First-principles data

We ran GW (G0W0 from r²SCAN) on CsK2Cl3 [P-3m1] and found that its theoretical energy gap is 8.04 eV.
When CuGeSiP3 [Cm] (-2.25% biaxial strain in the (100) plane) is calculated with MS-B86bl, the theoretical energy gap is 0.00 eV.